Computed values

- isolated Ti adatom on Cu(110) under 1.5% biaxial tensile strain: r2SCAN+rVV10 (remark: the adatom is metastable, as it's lower once it enters or rearranges the surface) adatom–surface-atom exchange energy -0.275 eV
- a single Mg adatom on Fe(100): RPBE adatom–surface-atom exchange energy 0.002 eV